DFT-r2SCAN run on MoRu6Co3 (P3m1), Au substituting for Ru (site 4 of 6), 4.17% Au finished: density of states N(E) averaged over approximately EF ± 0.4 eV = 0.925 states/eV per atom, degree of spin polarisation around EF = -18.60 %, total magnetic moment per cell = 21.62 μ_B, max. atomic spin moment ms = 1.960 μ_B
DFT-HSE06 run on TiPdGe (P31m), Ru substitutional on Pd (Ru_Pd), 1 in 9 (remark: doubtful: the average over energy may be far from the value at the Fermi level itself, and can even change the other way) finished: density of states N(E) averaged over approximately EF ± 0.4 eV = 0.388 states/eV per atom
DFT-r2SCAN run on Zr₄RhCo (I422), neutral interstitial B atom (Bᵢ), 24-atom cell finished: density of states N(E) averaged over approximately EF ± 0.4 eV = 0.997 states/eV per atom
DFT-HSE06 run on ordered Ga₀.₂Al₀.₈P₀.₂As₀.₈(100) surface (Imm2), 8.0 Å film finished: mean NN distance = 2.397 angstrom, z_max − z_min of the slab's atomic positions = 6.500 angstrom, shortest interatomic distance d_min = 2.322 angstrom
DFT (LDA) run on MoGeSi (P4/nmm), neutral vacant Si site (Va_Si), 24-atom cell, from the pure elements (remark: doubtful: it includes the strain energy of another functional's geometry) finished: formation energy = 2.94 eV
DFT-r2SCAN run on RbSO₂H (C2/m), neutral vacant Rb site (Va_Rb) (5-fold site), 40-atom cell, from the pure elements finished: formation energy = 4.36 eV
B3PW91 run on GeS₂ (I4̄2d), In substitutional on Ge (In_Ge), 1 in 16 (remark: doubtful) finished: total magnetic moment per cell = 1 μ_B
DFT-r2SCAN run on Ir7NiSn4 (C2/m) finished: heat of formation = -0.01 eV per atom
DFT-PBEsol run on TiW₄ (I4/m) finished: heat of formation = -0.09 eV per atom
DFT-r2SCAN run on BaCaCdAs₂(010) surface (Cmc2₁), 8.8 Å film finished: E_vac − E_CBM = 1.67 eV
PET-OMat-S (machine-learned potential) run on Pt2Cu (I4/mmm) finished: mean atomic volume = 14.4 A^3/atom
PET-MAD-S 1.6 (machine-learned potential) run on YRh₃Cu₂ (P6/mmm), La substitutional on Y (La_Y), 1 in 6 finished: energy of substitution = -0.29 eV
DFT-r2SCAN run on ordered ZnS₀.₂Se₀.₆Te₀.₂(112̄0) surface (R3m), 4.0 Å film finished: E_vac − E_CBM = 3.02 eV
PET-OMat-S (machine-learned potential) run on BaScAs (P4/nmm), Pb substitutional on As (Pb_As), 1 in 8 finished: energy of substitution = 1.78 eV
DFT-r2SCAN run on Cs₂PdTeO₆(112̄0) surface (P3̄m1), 6.4 Å film finished: valence band maximum below the vacuum level = 5.98 eV
DFT-HSE06 run on BaCuP₂O₇ (P1̄), neutral vacant O site (Va_O) (site 4 of 7), 44-atom cell finished: average displacement of first-nearest-neighbor atoms away from the defect site = -0.249 angstrom, displacement d_max of the most displaced host atom = 0.792 angstrom
PBEsol+DMFT run on HfNbSn (I4/mmm), (001) surface, 15.2 Å film finished: theoretical Eg = 0.00 eV
HSE12s run on Re₃SnS₄Te₄ (R3m) finished: density of states N(E) averaged over approximately EF ± 0.4 eV = 0.345 states/eV per atom
DFT-PBEsol run on YC (C2/m) finished: density of states N(E) averaged over approximately EF ± 0.2 eV = 0.573 states/eV per atom
PBEsol+DMFT run on La₂Ni₃Si₂ (C2/m) finished: theoretical Eg = 0.00 eV
DFT-HSE06 run on RaCd₂Sb₂ (P3̄m1), Au substitutional on Cd (Au_Cd), 1 in 12 (remark: doubtful: it includes the strain energy of another functional's geometry) finished: energy of substitution = 0.78 eV
DFT-r2SCAN run on SrZn₂, film with its surfaces parallel to the (101̄1) planes, about 14 Å thick, with Eu for the outermost Sr finished: density of states N(E) averaged over approximately EF ± 0.2 eV = 0.790 states/eV per atom, degree of spin polarisation around EF = 12.94 %, max. atomic spin moment ms = 6.982 μ_B
DFT-PBEsol run on CaP2N4 (Cc), neutral Ca vacancy, 28-atom cell (remark: doubtful) finished: total magnetic moment per cell = 0.202 μ_B, max. atomic spin moment ms = 0.036 μ_B
DFT-HSE06 run on CaAg₂O₄ (I4₁/a), Cu substitutional on Ag (Cu_Ag), 1 in 8 finished: unit cell dimension a = 5.937 angstrom, lattice constant c = 9.919 angstrom, average of the 4 shortest interatomic distances from the doping site = 1.833 angstrom, per-atom volume change ΔV/V0 = -1.692 %